## bare TiN(100) against amorphous SiO2 terminated by 4.1 OH per nm², initial uptake of tricarbonyl(trimethylenemethane)ruthenium after the inhibitor N,N-dimethylaniline (100 Pa; a full layer wherever it stays), 10 Pa precursor partial pressure
transition-state theory on rev-vdW-DF2//r²SCAN+rVV10 (no better than guessing on published processes) results
remark: this method missed its lab check on sticking probabilities; first steps on ideal surfaces, not a film's selectivity; one patch of a glass that a learned potential made; the limits are for a further step that takes 1 s or no time; the reference surface relaxed to a lower form; the slab has a lower form; this approach missed its lab check on selectivity
lower bound on log₁₀(r_TiN(100)/r_SiO2) at 150 °C: 2.6
lower bound on log₁₀(r_TiN(100)/r_SiO2) at 250 °C: -0.4
lower bound on log₁₀(r_TiN(100)/r_SiO2) at 350 °C: -2.2
upper end of the estimated range of log10 of the TiN(100)-to-SiO2 uptake rate ratio at 150 °C: 7.3
upper end of the estimated range of log10 of the TiN(100)-to-SiO2 uptake rate ratio at 250 °C: 7.9
upper end of the estimated range of log10 of the TiN(100)-to-SiO2 uptake rate ratio at 350 °C: 8.5